Calculated properties

With PW91, we obtain for fluorite-type PtAl₂ (110) (space group Fm-3m) (8.4 Å film) a work function Φ of 4.50 eV.